Calculated properties

Crystal	Symmetry	Functional	Result
tetragonal Fe1 Hf1 O6 Sb1	P42nm, tetragonal	r2SCAN+U	5p orbital population per Sb atom (occupied states) 1.0; normalized first moment of the occupied Sb 5p projected density of states about the VBM -4.84 eV; 2p orbital population per O atom (occupied states) 5.1; normalized first moment of the occupied O 2p projected density of states about the VBM -2.59 eV
tetragonal Bi2 F1 O4 Sc1	P4/mmm, tetragonal	r²SCAN	6s orbital population per Bi atom (occupied states) 1.7; normalized first moment of the occupied Bi 6s projected density of states about the VBM -8.19 eV; 6p orbital population per Bi atom (occupied states) 1.4; normalized first moment of the occupied Bi 6p projected density of states about the VBM -3.54 eV; 3d orbital population per Sc atom (occupied states) 1.1; normalized first moment of the occupied Sc 3d projected density of states about the VBM -2.93 eV
orthorhombic Au1 Ba1 Mg4	Pmma, orthorhombic	r²SCAN	5p orbital population per Ba atom (occupied states) 6.0; occupied Ba 5p band centre relative to EF -14.01 eV; 5d orbital population per Au atom (occupied states) 9.8; occupied Au 5d band centre relative to EF -5.15 eV
triclinic C12H12Cl2N2O3	P-1, triclinic	r2SCAN+rVV10	2p orbital population per N atom (occupied states) 3.2; normalized first moment of the occupied N 2p projected density of states about the VBM -5.71 eV; 3p orbital population per Cl atom (occupied states) 5.1; normalized first moment of the occupied Cl 3p projected density of states about the VBM -3.19 eV
rhombohedral Ca1 Ga2 P2	R-3m, rhombohedral	r²SCAN	4s orbital population per Ga atom (occupied states) 1.1; normalized first moment of the occupied Ga 4s projected density of states about the VBM -7.83 eV; 4p orbital population per Ga atom (occupied states) 1.9; 3p orbital population per P atom (occupied states) 4.1; normalized first moment of the occupied P 3p projected density of states about the VBM -3.87 eV
gamma-BaAlF5	P21	r²SCAN	5p orbital population per Ba atom (occupied states) 5.9; normalized first moment of the occupied Ba 5p projected density of states about the VBM -8.47 eV; 3p orbital population per Al atom (occupied states) 0.5; normalized first moment of the occupied Al 3p projected density of states about the VBM -3.15 eV; 2p orbital population per F atom (occupied states) 5.7; normalized first moment of the occupied F 2p projected density of states about the VBM -1.59 eV
orthorhombic Cr2 O8 Rh1 W1	Cmmm, orthorhombic	r2SCAN+U	2p orbital population per O atom (occupied states) 4.9; normalized first moment of the occupied O 2p projected density of states about the VBM -4.24 eV
Ti3VMn2	P4/mmm	r²SCAN	3d orbital population per Ti atom (occupied states) 3.0; occupied Ti 3d band centre relative to EF -1.61 eV; 3d orbital population per V atom (occupied states) 3.9; occupied V 3d band centre relative to EF -1.59 eV; 3d orbital population per Mn atom (occupied states) 5.8; occupied Mn 3d band centre relative to EF -2.20 eV
triclinic C30H44N2O4	P-1, triclinic	r2SCAN+rVV10	2p orbital population per N atom (occupied states) 3.5; normalized first moment of the occupied N 2p projected density of states about the VBM -3.17 eV
BaLaO2Cl	P4mm	r2SCAN+rVV10	5p orbital population per Ba atom (occupied states) 5.9; normalized first moment of the occupied Ba 5p projected density of states about the VBM -10.32 eV; 5d orbital population per La atom (occupied states) 1.3; normalized first moment of the occupied La 5d projected density of states about the VBM -1.40 eV; 4f orbital population per La atom (occupied states) 0.2; normalized first moment of the occupied La 4f projected density of states about the VBM -0.60 eV
PuSe2Cl4	P-1	r2SCAN+rVV10	6d orbital population per Pu atom (occupied states) 2.0; 5f orbital population per Pu atom (occupied states) 4.9; occupied Pu 5f band centre relative to EF -1.61 eV; 4p orbital population per Se atom (occupied states) 3.9; occupied Se 4p band centre relative to EF -3.29 eV; 3p orbital population per Cl atom (occupied states) 5.3
rhombohedral Ag1 F6 Ni1	R-3, rhombohedral	r2SCAN+U	4d orbital population per Ag atom (occupied states) 8.9; normalized first moment of the occupied Ag 4d projected density of states about the VBM -3.56 eV; 3d orbital population per Ni atom (occupied states) 7.9; normalized first moment of the occupied Ni 3d projected density of states about the VBM -3.41 eV; 2p orbital population per F atom (occupied states) 5.6; normalized first moment of the occupied F 2p projected density of states about the VBM -3.05 eV
HfNb2Sn	P4/mmm	r²SCAN	5p orbital population per Sn atom (occupied states) 2.9; occupied Sn 5p band centre relative to EF -3.39 eV
monoclinic As2 P3 Te1 Y6	C2/m, monoclinic	r²SCAN	4d orbital population per Y atom (occupied states) 2.0; 4s orbital population per As atom (occupied states) 1.5; occupied As 4s band centre relative to EF -10.80 eV; 4p orbital population per As atom (occupied states) 4.0; occupied As 4p band centre relative to EF -2.66 eV; 3p orbital population per P atom (occupied states) 4.0
tetragonal B2 Ta2 W1	P4/mbm, tetragonal	r²SCAN	5d orbital population per Ta atom (occupied states) 3.9; occupied Ta 5d band centre relative to EF -3.59 eV; 5d orbital population per W atom (occupied states) 4.9; occupied W 5d band centre relative to EF -3.10 eV; 2p orbital population per B atom (occupied states) 2.6; occupied B 2p band centre relative to EF -4.33 eV
tetragonal Mo5 Nb1 Ta2	I4/mmm, tetragonal	r²SCAN	5d orbital population per Ta atom (occupied states) 3.9; occupied Ta 5d band centre relative to EF -2.27 eV; 4d orbital population per Nb atom (occupied states) 4.2; occupied Nb 4d band centre relative to EF -2.28 eV; 4d orbital population per Mo atom (occupied states) 5.2; occupied Mo 4d band centre relative to EF -2.28 eV
Tl2GeTe3	Pnma	r2SCAN+rVV10	5s orbital population per Te atom (occupied states) 1.8; normalized first moment of the occupied Te 5s projected density of states about the VBM -10.89 eV; 5p orbital population per Te atom (occupied states) 4.2; normalized first moment of the occupied Te 5p projected density of states about the VBM -2.38 eV
monoclinic Pt1 Se4 Sn1	C2/m, monoclinic	r2SCAN+rVV10	5d orbital population per Pt atom (occupied states) 8.4; normalized first moment of the occupied Pt 5d projected density of states about the VBM -4.17 eV; 5s orbital population per Sn atom (occupied states) 1.3; normalized first moment of the occupied Sn 5s projected density of states about the VBM -7.88 eV; 5p orbital population per Sn atom (occupied states) 2.1; 4p orbital population per Se atom (occupied states) 4.4
NdNi2B2C	I4/mmm	r²SCAN	5d orbital population per Nd atom (occupied states) 2.1; occupied Nd 5d band centre relative to EF -3.68 eV; 3d orbital population per Ni atom (occupied states) 8.8; occupied Ni 3d band centre relative to EF -2.38 eV; 2p orbital population per B atom (occupied states) 2.6; occupied B 2p band centre relative to EF -4.70 eV
tetragonal Al2 Ir2 Mg1	P4/mbm, tetragonal	r²SCAN	5d orbital population per Ir atom (occupied states) 8.3; occupied Ir 5d band centre relative to EF -2.98 eV; 3p orbital population per Al atom (occupied states) 2.3; occupied Al 3p band centre relative to EF -4.24 eV
tetragonal Fr1 Gd1 Se4	P4/nbm, tetragonal	r2SCAN+rVV10	5d orbital population per Gd atom (occupied states) 1.9; 4f orbital population per Gd atom (occupied states) 7.1; normalized first moment of the occupied Gd 4f projected density of states about the VBM -5.29 eV; 4p orbital population per Se atom (occupied states) 4.5; normalized first moment of the occupied Se 4p projected density of states about the VBM -3.04 eV
monoclinic C13H14N3O4P	C2, monoclinic	r2SCAN+rVV10	2p orbital population per O atom (occupied states) 5.0; normalized first moment of the occupied O 2p projected density of states about the VBM -4.19 eV; 2p orbital population per N atom (occupied states) 3.6; normalized first moment of the occupied N 2p projected density of states about the VBM -6.12 eV
orthorhombic In2 Ir1 Sm1	Cmcm, orthorhombic	r²SCAN	5p orbital population per In atom (occupied states) 2.1; occupied In 5p band centre relative to EF -3.07 eV
tetragonal Ba2 F1 O3 Rh1	P4/nmm, tetragonal	r²SCAN	2p orbital population per F atom (occupied states) 5.7; normalized first moment of the occupied F 2p projected density of states about the VBM -5.93 eV
orthorhombic Au1 Ca1 Y2	Cmcm, orthorhombic	r²SCAN	4d orbital population per Y atom (occupied states) 2.2; occupied Y 4d band centre relative to EF -1.25 eV; 5d orbital population per Au atom (occupied states) 9.6; occupied Au 5d band centre relative to EF -5.08 eV
tetragonal Al1 Fe2 Rh4 Zn1	P4/mmm, tetragonal	r²SCAN	3p orbital population per Al atom (occupied states) 2.3; occupied Al 3p band centre relative to EF -4.01 eV
orthorhombic Ge2 Ir1 Sm1	Immm, orthorhombic	r²SCAN	4p orbital population per Ge atom (occupied states) 2.7; occupied Ge 4p band centre relative to EF -3.30 eV
triclinic C13H28N2O13	P1, triclinic	r2SCAN+rVV10	2p orbital population per N atom (occupied states) 4.0; normalized first moment of the occupied N 2p projected density of states about the VBM -4.82 eV
Ti4Co7Sn6	R-3m	r²SCAN	3d orbital population per Ti atom (occupied states) 2.9; occupied Ti 3d band centre relative to EF -1.98 eV; 3d orbital population per Co atom (occupied states) 7.9; occupied Co 3d band centre relative to EF -2.20 eV; 5s orbital population per Sn atom (occupied states) 1.4; occupied Sn 5s band centre relative to EF -8.22 eV
monoclinic Ba1 F6 In1	P2/c, monoclinic	r²SCAN	2p orbital population per F atom (occupied states) 5.6; normalized first moment of the occupied F 2p projected density of states about the VBM -1.30 eV
triclinic Cr(C3H6O)2(SCN)2	P-1, triclinic	r2SCAN+rVV10	2p orbital population per N atom (occupied states) 3.8; normalized first moment of the occupied N 2p projected density of states about the VBM -5.56 eV; 1s orbital population per H atom (occupied states) 0.6; normalized first moment of the occupied H 1s projected density of states about the VBM -7.04 eV; 3d orbital population per Cr atom (occupied states) 4.4; normalized first moment of the occupied Cr 3d projected density of states about the VBM -2.05 eV
cubic Br6 Fr2 Rb1 Sc1	Fm-3m, cubic	r2SCAN+rVV10	4p orbital population per Rb atom (occupied states) 6.0; normalized first moment of the occupied Rb 4p projected density of states about the VBM -8.93 eV; 3d orbital population per Sc atom (occupied states) 1.5; 4p orbital population per Br atom (occupied states) 5.6; normalized first moment of the occupied Br 4p projected density of states about the VBM -1.07 eV